Calculated properties

The reaction N-H* + BF3 → N-BF2* + HF (first ligand exchange) on β-phase Si3N4(0001) at coverages of 6.0 NH2 nm⁻² and 6.0 NH nm⁻² (lateral cell size 1.50 nm²) was studied in transition-state theory on HSE06-D3(BJ)//r2SCAN+rVV10 with a CCSD(T) cluster correction (remark: r2SCAN+rVV10 missed its lab check on barriers; a lower path may exist), where its log10 of the reaction rate per free site (s⁻¹) from the gas phase at 1 Torr and 300 °C equals -2.7, its log10 of the reaction rate per free site (s⁻¹) from the gas phase at 1 Torr and 400 °C equals -2.1, its log10(k/s⁻¹) from the adsorbed state at 100 °C equals -10.4, its log10(k/s⁻¹) from the adsorbed state at 200 °C equals -5.5, its log10(k/s⁻¹) from the adsorbed state at 300 °C equals -2.4 and its log10(k/s⁻¹) from the adsorbed state at 400 °C equals -0.1.

Within hybrid DFT (HSE06), V_O near the interfaces of SiO2 on polar-terminated GaN (6.1 Å into the amorphous SiO2 from interface 1, the Ga face, (0001), of GaN against SiO2, total charge 0, reaction: Si-Si + a free H atom → Si• + H-Si, or a bridge of H) (remark: one path at one site in one model; the start is hardly a minimum; not checked against measurements) is found to have an initial-state energy relative to the neutral site and a free H atom of 0.07 eV.

Within PBE0-D3(BJ)//ωB97X-D3(BJ), the gas-phase oxidative addition Ru(acac)2(CO) + N2H4 → Ru(acac)2(NH2)2(CO) (acac: acetylacetonate) (remark: the same calculation in ωB97M-V missed its lab check on transition metals' reaction enthalpies; a species has a lower, rearranged form) is found to have an enthalpy of reaction at 298 K of -4.5 kJ/mol.

The band of the C-C stretch of CH2 bonded to C and Si (mixed with the C-C stretch of CH3 bonded to C; one mode per cell) at the reacting site after the step O-H* + Si(nPr)(OMe)3 → O-Si(nPr)(OMe)2* + MeOH on Q³ α-cristobalite SiO2(101) surface (4.9 SiOH nm⁻²) (A_cell = 1.6 nm²) was studied in DFT-PBEsol (remark: not checked against measurements; the product may have lower forms; rough, from few k-points), where its total in-plane IR intensity per cell (both components added) equals 12 km/mol.

Substitutional Y on the La site in rhombohedral perovskite AlLaO3 was studied in hybrid DFT (HSE06) (remark: this charge state isn't settled), where its shortest Y–O bond length, q = +2 equals 2.31 Å, its off-center displacement of Y (charge state +2) equals 0.33 Å, its shortest Y–O bond length, q = 0 equals 2.36 Å and its off-center displacement of Y (charge state 0) equals 0.06 Å.

Si dangling bond back-bonded to two Si and one O near the HfSiO4/Si(001) interface (0.6 Å into the Si from interface 2, the lower (001) face of Si against HfSiO4, total charge 0, reaction: Si• + HCl → Si-Cl + H) was studied in DFT (r2SCAN) (remark: one path at one site in one model; the released atom ends up bonded, not free; an end point may not be fully relaxed; not checked against measurements), where its initial-state energy relative to the isolated neutral dangling bond and gas-phase HCl equals 0.60 eV.

The vacancy-Hf pair (V(N)–Hf(Al)) in wurtzite AlN (charge -2, atom: Hf with 4 N at 2.13 to 2.94 Å and 3 Al at 2.70 to 2.76 Å, part of the defect) was studied in r2SCAN ΔSCF (remark: such values missed their lab check, which had only other elements; the frozen core may make Hf's shifts 10 to 20% too large), where its Hf 4f XPS chemical shift vs. Hf on the Al site (q = +1) equals -3.69 eV, its initial-state component of the Hf 4f XPS chemical shift, referenced to hafnium substituting for aluminum in the +1 charge state equals -3.06 eV and its final-state screening term in ΔEB(Hf 4f) relative to Hf_Al(q = +1) equals -0.63 eV.

AlCl3* dissociation to AlCl2* and Cl* on the Al/Ir-terminated IrAl(110) surface at a preadsorbed F coverage of 9.8 nm⁻² (lateral cell area: 1.02 nm²) was studied in harmonic transition-state theory on RPBE//rev-vdW-DF2 (remark: the layer has a lower arrangement that the search missed; the surface itself rearranges; counts from the reactant's rearranged layer; the search may have missed a lower arrangement of the layer; may include a further rebuilding of the surface; any barrier to entering the layer is left out; may be too fast, as any rise to the separated fragments isn't counted), where its log10 of the reactive sticking coefficient at 300 °C, neglecting site blocking by the layer equals 0.0.

Within HSE06 at r2SCAN's lattice, the Sr-C pair (Sr(Zr)–C(O)) in monoclinic ZrO2 in P2_1/c, #14 (charge +2, at a 3-fold site of O, C1 symmetry, local vibrational mode: the 3rd highest of 3) (remark: its lab check passed, but had no case like this; the structure may be metastable in r2SCAN) is found to have a harmonic wavenumber of 865 cm⁻¹.

an N vacancy with added O near the interface of Si3N4 on the polar faces of GaN (1.5 Å into the amorphous Si3N4 from interface 1, the Ga face, (0001), of GaN against Si3N4) was studied in hybrid DFT (HSE06) (remark: one site in one model; the defect moves or rebonds away from this site), where its net spin magnetic moment in charge state +1 equals 0.00 μ_B, its nearest-neighbour distance of the O atom (O–Si), q = +1 equals 1.587 Å and its net atomic charge on the O atom from IAO population analysis, charge state +1 equals -0.86 e.

Ga on Mg's site next to N on O's site in MgO in Fm-3m (charge -1, spin 1/2, about C4v symmetry, nucleus: O with 6 Mg at 2.08 to 2.14 Å, 4.91 Å from the atom with the most spin, mean of 4 alike) was studied in r2SCAN on HSE06 geometries (remark: this charge is never the stable one; in a test radical the isotropic part was over 25% off the all-electron value), where its a_iso(¹⁷O) equals -6.96 MHz and its A_dip(¹⁷O) (A∥ = A_iso + 2A_dip) equals -0.26 MHz.

Within r2SCAN+rVV10, the reaction As(CH3)3(g) → As(CH3)2* + CH3* (dissociative adsorption; As(CH3)2 goes to the P atom and CH3 to the In atom) at the two atoms of one dimer (bare In and bare P) on clean InP (001) 2×4 mixed-dimer structure (lateral cell size 2.77 nm²) (remark: not checked against measurements) is found to have an energy of adsorption of the unreacted species (exothermic taken as negative) of -0.91 eV and a reaction energy relative to the separated reactants of -0.91 eV.